- tetragonal strontium calcium magnesium germanide SrCaMg8Ge6 [I4/mmm, No. 139]: revTPSS (remark: doubtful: it includes the strain energy of another functional's geometry) ΔH_mix relative to SrMg4Ge3 (P4/mmm) and CaMg4Ge3 (P4/mmm) 1.088 meV atom⁻¹